crystal & system & functional & remark & Si 2p core-level shift relative to the same atom in the defect-free structure [eV] \\
\hline
SiO2 film on the Si(111) substrate & Si atom (bonded to 4 O at 1.60 to 1.62 Å; 4.0 Å from the defect's centre; 2.4 Å into the amorphous SiO2 from the interface) at interstitial H (charge -1; 0.6 Å into the amorphous SiO2 from the interface) in a stack & r2SCAN ΔSCF on HSE06 geometries & atoms' shifts narrowly missed their lab check; one small model of the interface; a lower structure may be missing; the frozen core made Si's shifts 12% too large in test molecules & -0.38 \\